- decomposition of adsorbed cyclic CH(O)CHCHCHCH to adsorbed cyclopentadienyl and adsorbed atomic oxygen on the (321) surface of molybdenum: harmonic transition-state theory on rev-vdW-DF2 (remark: this method missed its lab check on barriers) log10 of the forward rate constant in s⁻¹ (200 °C) 10.8, log10 of the forward rate constant in s⁻¹ (300 °C) 11.3, log10 of the forward rate constant in s⁻¹ (400 °C) 11.6, log10 of the backward rate constant in s⁻¹ (300 °C, per site at unit coverages) -6.1
- the reaction N2H4* + O* → NH2NH* + OH* on Ru(0001) precovered with 5.9 O per nm², 1.02 nm² cell: harmonic transition-state theory on RPBE//rev-vdW-DF2 (remark: a lower minimum lies just before the saddle) log10 of the forward rate constant in s⁻¹ (200 °C, per site at unit coverages) 8.9, log10 of the forward rate constant in s⁻¹ (300 °C, per site at unit coverages) 9.4, log10 of the forward rate constant in s⁻¹ (400 °C, per site at unit coverages) 9.8